DFT results

At the DFT (r2SCAN) level, orthorhombic Zn3Cd2MgSe6 (Pmm2, No. 25) shows a V/N of 25.2 Å³/atom. At the DD-RSH-CAM level, hexagonal AlGaSe2 (P-6m2, No. 187) (fixed GaAlTe2 cell) shows a computed E_gap of 1.35 eV. According to hybrid DFT (HSE06), tetragonal InTi2LaC (P4/mmm, No. 123) has a lowest zone-center optical phonon frequency (negative if imaginary) of -75.76 cm^-1. At the DFT-PBEsol level, rhombohedral Ga2AgLa (R-3m, No. 166) shows an elastic stiffness constant C13 of 52.18 GPa, an elastic stiffness constant C33 of 85.70 GPa, an elastic stiffness constant C44 of 46.43 GPa, a Hill-averaged Poisson ratio of 0.295, an aggregate compressional wave velocity V_P of 4.059 km s⁻¹ and a polycrystalline shear wave velocity of 2.188 km s⁻¹. According to DFT (r2SCAN), cubic SnPd2Cu (Fm-3m, No. 225) (fixed HfPd2Sn cell) has a lowest zone-center optical phonon frequency (negative if imaginary) of 64.93 cm^-1. According to evGW@r2SCAN, trigonal LaLi2NaP2 (P-3m1, No. 164) has a computed minimum direct band gap of 2.156 eV. At the Stillinger-Weber (force field) level, orthorhombic ZnCd4S2Se3 (Imm2, No. 44) shows a lowest zone-center optical phonon frequency (negative if imaginary) of 68.48 cm^-1. At the DD-RSH-CAM level, trigonal NbHfYO6 (P-31c, No. 163) shows a computed minimum direct band gap of 6.566 eV. According to DFT-PBEsol, monoclinic NbTaZrSi6 (P2, No. 3) has an average DOS within approximately ±0.2 eV of the Fermi level of 0.221 states/eV per atom, a modulus of rigidity (Hill average) of 138.5 GPa, a modulus of elasticity (Hill average) of 328.7 GPa, a Hill-averaged Poisson ratio of 0.186, an aggregate compressional wave velocity V_P of 7.375 km s⁻¹ and a polycrystalline shear wave velocity of 4.580 km s⁻¹. At the r2SCAN+D3(BJ) level, monoclinic TiHf2Se6 (C2/m, No. 12) shows a maximum zone-centre vibrational frequency of the computational cell of 268.7 cm^-1. According to DFT (LDA), monoclinic Hg2Mg2S2SeTe (Cm, No. 8) (remark: doubtful: it includes the strain energy of another functional's geometry) has a mixing energy relative to Hg4S2SeTe and Mg4S2SeTe in the Cm structure of 15.07 meV per atom. At the DFT (LDA) level, Ag3BiSe4 (P-43m) shows an average DOS within approximately ±0.2 eV of the Fermi level of 0.645 states/eV per atom. At the DFT-PBEsol level, monoclinic ZnCu2SiS2Te2 (C2, No. 5) shows a formation energy per atom of -0.33 eV atom⁻¹. According to DFT (r2SCAN), LaNiZnGa (R3m) has an average DOS within approximately ±0.2 eV of the Fermi level of 0.797 states/eV per atom, an average Fermi velocity of 3.297 10⁵ m/s, a Drude plasma energy ħω_p averaged over directions of 4.106 eV, a ħω_p,ab of 4.525 eV, an unscreened plasma frequency along c of 3.101 eV and a ρ_0λ averaged over transport directions of 12.57 10⁻¹⁶ Ω m². According to DD-RSH-CAM, rhombohedral SnPb3O6 (R-3, No. 148) has a computed minimum direct band gap of 2.708 eV. According to r2SCAN+D4, tetragonal CaSr2SbBr3 (P4/mmm, No. 123) has a CBM effective mass of 0.41 m0.